At the N12 level, Cs3AuCl2 (space group I4/mmm) shows an energy of formation of -1.32 eV per atom.

At the r2SCAN meta-GGA level, ZrSn2 (space group Cmcm) shows an energy of formation of -0.42 eV per atom.